First-principles data

We ran MACE-MPA-0 (machine-learned potential) on Sc₃Au₂Zn (#123) and found that its shear modulus (Hill average) is 40.11 GPa, its Young's modulus (Hill average) is 102.5 GPa, its elastic constant C11 is 113.7 GPa, its elastic constant C12 is 60.28 GPa, its elastic constant C13 is 57.75 GPa and its elastic constant C33 is 113.8 GPa. We ran SevenNet-0 (machine-learned potential) on Hf₂CN₄ (#164) and found that its shear modulus (Hill average) is 32.03 GPa, its Young's modulus (Hill average) is 90.07 GPa, its elastic constant C11 is 214.6 GPa, its elastic constant C12 is 117.9 GPa, its elastic constant C13 is 120.2 GPa and its elastic constant C33 is 318.2 GPa.